formula  symmetry  functional  other spins edge below the valence band top [eV]  other spins edge above the conduction band bottom [eV]
Ca3Cu3(AsO4)4  C2  r2SCAN+U  0.08  0.00
manganese molybdenum chloride MnMo2Cl10  P-1  r2SCAN+U+rVV10  0.03  1.21
gold rhodium fluoride AuRhF6  R-3  r2SCAN meta-GGA  0.08  1.71
potassium tantalum bromide K2TaBr6  P21/c  r2SCAN+rVV10  2.42  0.42